We ran PBEsol on Ir7RhNi2 (P3m1) (+1.5% uniaxial strain along [0001]) (remark: doubtful: the average over energy may be far from the value at the Fermi level itself, and can even change the other way) and found that its density of states N(E) averaged over approximately E_F ± 0.2 eV is 1.422 states/eV per atom.
When CaIrInSn (Cmc2_1, orthorhombic) (at a pressure of 2 GPa) is calculated with LDA, the density of states N(E) averaged over approximately E_F ± 0.2 eV is 0.454 states/eV per atom.
When Ca2MgO3 (P-3m1, trigonal) is calculated with HSE06, the electron effective mass m* is 0.65 m_e.
When Pb3Sn2Se5 (I4/mmm, tetragonal) (under biaxial strain of +0.5% in the (001) plane) is calculated with r2SCAN, the out-of-plane strain normal to (001) is -0.091 %.
We ran rVV10 on C7H13ClN2O5 (P2_1/c, monoclinic) (shear strain of +2.4% between the [001] and [010] directions) and found that its electron effective mass m* is 3.59 m_e.
We ran SevenNet-l3i5 (machine-learned potential) on Sc4RuCo3 (P4/mmm, tetragonal) and found that its frequency of the lowest Γ-point optical mode (negative values denote imaginary frequencies) is 54.08 cm-1.
We ran HISS on Ti6Nb3FeRu2 (Cmmm, orthorhombic) and found that its density of states N(E) averaged over approximately E_F ± 0.4 eV is 0.587 states/eV per atom.
When LaAu5 (P6/mmm, hexagonal) is calculated with LDA, the E_form is -0.46 eV per atom.
We ran PET-OMAD-S (machine-learned potential) on Ga8P7Sb (I-42m, tetragonal) (under biaxial strain of +0.8% in the (001) plane) and found that its elastic strain energy is 0.953 meV atom⁻¹ and its half-trace of the in-plane stress tensor (compression negative) is 0.899 GPa.
When MnGe2O5 (P-1, triclinic) is calculated with evGW0@r²SCAN (remark: not the ground state), the calculated E_g is 3.48 eV.
We ran HSE06 on CrSiO3 (Pmma) (on the lattice of ZnSiO3) and found that its total magnetic moment per atom is 0.80 μB/atom.
When C22H25Br2NO2S2Ge (P-1, triclinic) is calculated with PBEsol, the directional harmonic mean hole mass ⟨1/m_h*⟩⁻¹ is 3.268 m_e.
We ran MACE-MPA-0 (machine-learned potential) on Ti2CrPt (Ama2, orthorhombic) (remark: not the ground state) and found that its Hill shear modulus is 68.42 GPa, its isotropic Young's modulus in the Voigt–Reuss–Hill (VRH) scheme is 179.9 GPa, its ν_VRH is 0.315, its aggregate compressional wave velocity V_P is 5.183 km s⁻¹, its transverse acoustic velocity v_T in polycrystalline form is 2.695 km s⁻¹ and its Debye temperature Θ_D from the average sound velocity is 363.2 K.
When Mo4Pt5Pd (P4/mmm, tetragonal) is calculated with r2SCAN, the cell volume per atom is 15.1 A^3/atom.
We ran MACE-MPA-0 (machine-learned potential) on Zn6SSeTe4 (Cm) and found that its Hill shear modulus is 12.77 GPa, its isotropic Young's modulus in the Voigt–Reuss–Hill (VRH) scheme is 32.16 GPa, its ν_VRH is 0.259, its aggregate compressional wave velocity V_P is 2.820 km s⁻¹, its transverse acoustic velocity v_T in polycrystalline form is 1.608 km s⁻¹ and its Debye temperature Θ_D from the average sound velocity is 174.4 K.
When PdFe4 (C2/m, monoclinic) is calculated with SevenNet-l3i5 (machine-learned potential), the frequency of the lowest Γ-point optical mode (negative values denote imaginary frequencies) is 125.5 cm-1.